DFT results

TlCuHfS3 (space group #63), (010) slab / RPBE / adsorption energy of CO by RPBE -0.05 eV
Rb2AgNbSe4 (space group #70) / HSE06 with spin-orbit coupling / excess of the least direct gap over the band gap by HSE06 with spin-orbit coupling 0.04 eV / narrowing of HSE06's band gap by spin-orbit coupling 0.02 eV
AgBi8Ga16S31 (space group #1) / r²SCAN / volume 24.9 Å³/atom
BaCu4P2 (space group #166), (0001) slab / r²SCAN / surface energy 0.90 J/m2